Calculated properties

DFT-r2SCAN gives NbCrPbSrO₆ in F4̄3m (remark: doubtful) a computed band gap of 1.65 eV.